Formula, Symmetry, Theory, Remark, Energy of formation [eV per atom], measured
triclinic MnAl2S2Se2, "P1, triclinic", PBEsol, -, -0.80, -
orthorhombic Sr4TeSe3, "Pmmm, orthorhombic", r²SCAN, -, -2.27, -
monoclinic Cs5HBr3F, "Cm, monoclinic", PBEsol+D3(BJ), -, -2.01, -
cubic Co4Ti3Ni, "Im-3m, cubic", r2SCAN+rVV10, -, -0.26, -
monoclinic Zn2Hg2Se2STe, "Pm, monoclinic", HSE06, -, -0.52, -
tetragonal BeCu2Br4, "I-42m, tetragonal", PBEsol+D3(BJ), doubtful: it includes the strain energy of another functional's geometry, -0.70, -
zinc-blende MgS, -, r²SCAN, -, -1.66, "MgS (cubic, Fm-3m): formation enthalpy = -345.6 kJ/mol (298 K)"
Heusler TaCo2Al, -, PBEsol, -, -0.48, -